Simulation summary

hafnium zirconate [Pc], O monovacancy adjacent to La at the Zr position, O site, 1 Hf + 2 Zr neighbours at a mean 2.11 Å, net moment 0 μB at charge +1 and 1 μB at charge 0 / HISS (remark: the host also self-traps holes; such values missed their lab check) / vertical emission energy if radiative (hole capture at charge 0): 3.38 eV / vertical photoionization energy (hole release from charge +1): 5.78 eV
monoclinic hafnium(IV) oxide, In at the Hf position adjacent to F at the O position, 3-fold Hf-coordinated O site, mean distance 2.08 Å, total magnetic moment 1 μB for q = +1 and 0 μB for q = 0 / HISS (remark: such values missed their lab check) / vertical emission energy if radiative (electron capture at charge +1): 4.27 eV
monoclinic zirconium(IV) oxide [P21/c], Nb at the Zr position, net spin moment: 0 μB for charge +1, 1 μB for charge 0 / DD-r2SCAN (remark: such values missed their lab check) / vertical emission energy if radiative (electron capture at charge +1): 0.94 eV / vertical photoionization energy (electron release from charge 0): 2.81 eV
β-gallium sesquioxide, Sr at the Ga position, 6-fold O-coordinated Ga site, mean distance 2.00 Å, total magnetic moment 1 μB for q = 0 and 0 μB for q = -1 / DD-r2SCAN (remark: the same atoms are lower as another defect; the host also self-traps holes; such values missed their lab check) / vertical emission energy if radiative (hole capture at charge -1): 0.45 eV / vertical photoionization energy (hole release from charge 0): 3.03 eV